Computed values

Within HSE06, diffusion of interstitial N in GaP (zinc-blende, net charge 0, unpaired electrons: 1) is found to have a migration barrier (in all three dimensions) of 1.46 eV.
Vacancy-mediated As diffusion on the P sublattice in InP (zinc-blende, singly negative) was studied in HSE06 (remark: this method missed its lab check), where its migration barrier (in all three dimensions) equals 2.18 eV.